r2SCAN+U gives Mg₂FeRuO₆ [No. 146] a rms displacement at 298 K (O, c) of 0.073 Å and a rms displacement at 298 K (O, perpendicular to c) of 0.069 Å.
r2SCAN predicts that LiSr₂Fe₂N₃ [No. 15] has a slowest magnon speed of 4.9 km/s.
r2SCAN gives Sc₃Ni₄Si₄ [No. 71] a colour CIELAB (a*) of -3.
When FeO2H (α (goethite), Pnma) is measured, the magnetic anisotropy constant is 0.06 MJ/m³. r2SCAN+SOC gives lepidocrocite (FeO2H) [Cmcm] a magnetic anisotropy constant of 0.62 MJ/m³ and a magnetic anisotropy energy of 0.14 meV per magnetic atom.
r2SCAN with HSE06 band edges predicts that Fe on Ga's site in GaAl3N4 [Pmn21] has a transition level above valence band (+2/+1) of 0.28 eV.
r2SCAN+SOC gives Sr2LaRuO6 [C2/m] an orbital moments (spins along [−0.12 1 0.03], Ru) of -0.020 μB and an orbital moments (spins along [1 0.24 0.94], Ru) of -0.017 μB.
r2SCAN gives the 197Au Mössbauer spectrum of Ca₄CuAuN₂ [No. 38] a quadrupole splitting (Au) of -2.22 mm/s, a field gradient Vzz (Au) of -20.4 ×10²¹ V/m² and a field gradient's asymmetry (Au) of 0.42.
r2SCAN+rVV10 shifted to the HSE06 gap gives KBr₂Cl [No. 8] a Abbe number of 12.
r2SCAN+SOC gives V2MoIn [P4/mmm] a magnetic anisotropy constant of -0.28 MJ/m³ and a magnetic anisotropy energy of -0.055 meV per magnetic atom.
r2SCAN+SOC gives ZrCo₂Pd [No. 123] an orbital moments (spins along c, Zr) of 0.000 μB and an orbital moments (spins along a, Zr) of -0.011 μB.
r2SCAN gives Y3Mg3Ir2Pd [P-62m] a lowest plasmon of 9.06 eV.
r2SCAN with HSE06 band edges predicts that a native O interstitial (Oᵢ) in Li₂Pt(IO₃)₆ [No. 143] (chemical potentials set by the host's decomposition products) has a formation energy with Fermi level at valence band top (charge +2) of -0.95 eV and a formation energy with Fermi level at valence band top (charge +1) of 0.49 eV.
r2SCAN predicts that BaAu₂As₂ [No. 12] has a field gradient Vzz (Au) of -7.84 ×10²¹ V/m² and a field gradient's asymmetry (Au) of 0.39.
r2SCAN+SOC predicts that ScCoNiIn [No. 216] has a magnetic anisotropy constant of -0.12 MJ/m³ and a magnetic anisotropy energy of -0.044 meV per magnetic atom.
r2SCAN gives BiPdIrO₆ [No. 102] a quadrupole coupling size (Ir) of 444 MHz and a highest NQR line (Ir) of 246 MHz.
r2SCAN predicts that Pd3Au3In [R-3m] has a field gradient Vzz (Au) of 17.4 ×10²¹ V/m² and a field gradient's asymmetry (Au) of 0.13.
HSE06+SOC gives electrons in YAgO₂ [No. 194] a highest power factor over relaxation time (with a coefficient of at least 100 microvolt per K, 900 K) of 20 ×10¹⁰ W/(m K² s).
r2SCAN predicts that Ba₂In [No. 139] has a field gradient Vzz (Ba) of 2.69 ×10²¹ V/m², a field gradient's asymmetry (Ba) of 0.14, a quadrupole coupling size (Ba) of 15.4 MHz, a highest NQR line (Ba) of 7.71 MHz, a field gradient Vzz (In) of -5.15 ×10²¹ V/m² and a field gradient's asymmetry (In) of 0.04.
r2SCAN+SOC gives electrons in Ba₂TeSe₃ [No. 71] (remark: The undoped crystal's own electrons and holes change the coefficient by 10 μV/K or more up to 10²⁰ per cm³ at 300 K, up to 10²¹ at 600 K and up to 10²¹ at 900 K, and the second set's often at heavier doping and lower temperature too. Those values, of which some even have their sign reversed, hang on the overlap, and on giving electrons and holes the same relaxation time. r2SCAN can close a real gap. HSE06 gives these bands no gap) a Seebeck coefficient at 300 K (doping 1e+18 per cm³) of -1 μV/K and a Seebeck coefficient at 300 K (doping 1e+19 per cm³) of -1 μV/K.
r2SCAN+rVV10 gives CdZnTe₂ [No. 8] a rms displacement along one axis at 0 K (Cd) of 0.048 Å, a rms displacement along one axis at 0 K (Zn) of 0.052 Å and a rms displacement along one axis at 0 K (Te) of 0.041 Å.
r2SCAN+rVV10 gives MgSe (magnesium selenide) [No. 160] a rms displacement along one axis at 0 K (Mg) of 0.061 Å and a rms displacement along one axis at 0 K (Se) of 0.047 Å.
r2SCAN gives Ti₄PtZn₃ [No. 51] a field gradient Vzz (Pt) of -13.4 ×10²¹ V/m² and a field gradient's asymmetry (Pt) of 0.57.
r2SCAN gives BaSr₃Ca₈ [No. 8] a plasma frequency of 0.85 eV, a rms Fermi velocity of 1.87 ×10⁵ m/s, a resistivity times mean free path of 140 ×10⁻¹⁶ Ω m², a lowest plasma frequency of 0.76 eV, a highest plasma frequency of 0.97 eV and a resistivity times mean free path along best axis of 103 ×10⁻¹⁶ Ω m².
r2SCAN+rVV10 with HSE06 band edges gives PtSe2 on BiTeI (remark: this method failed a lab check: barrier for holes) a hole barrier from the lower sheet into the upper of -0.464 eV.
r2SCAN+SOC predicts that Mn₂FeRu [No. 99] has a magnetic anisotropy constant of -2.09 MJ/m³ and a magnetic anisotropy energy of -0.23 meV per magnetic atom.
r2SCAN with hybrid band edges predicts that the a-Dy₀.₈Hf₀.₂O₁.₆/monolayer WSe₂ interface (remark: a learned potential made the glass; this method failed its lab check; 4f levels left out) has an electron barrier of 2.931 eV and a hole barrier of 1.126 eV.
r2SCAN+rVV10 gives ZnIn2SeS3 [P1] a rms displacement along one axis at 0 K (Zn) of 0.049 Å, a rms displacement along one axis at 0 K (In) of 0.042 Å, a rms displacement along one axis at 0 K (Se) of 0.044 Å and a rms displacement along one axis at 0 K (S) of 0.053 Å.
r2SCAN gives YScIr4 [F-43m] a field gradient Vzz (Ir) of -22.2 ×10²¹ V/m², a field gradient's asymmetry (Ir) of 0.00, a quadrupole coupling size (Ir) of 438 MHz and a highest NQR line (Ir) of 219 MHz.
r2SCAN with HSE06 band edges gives Cr on Sc's site in K4Er3ScO8 [R-3m] (remark: 4f levels left out) a transition level below conduction band (-1/-2) of 0.08 eV.
r2SCAN+SOC predicts that GdPdBi [No. 216] has an orbital moments (spins along [1 −1 1], Gd) of -0.004 μB and an orbital moments (spins along [110], Gd) of -0.009 μB.
r2SCAN gives ZrCo on top of 3C-SiC (110) an interface energy of 1.20 J/m².
r2SCAN+rVV10 with HSE06 band edges gives Mn on Bi's site in AcBi3S6 [P21/m] (site 2e at 0.34 0.25 0.9, in the growth that favours it most) (remark: further charges may be stable) a formation energy with Fermi level at valence band top (charge +4) of -0.06 eV, a formation energy with Fermi level at valence band top (charge +3) of 0.09 eV, a formation energy with Fermi level at valence band top (charge +1) of 0.43 eV and a formation energy with Fermi level at valence band top (charge 0) of 0.90 eV.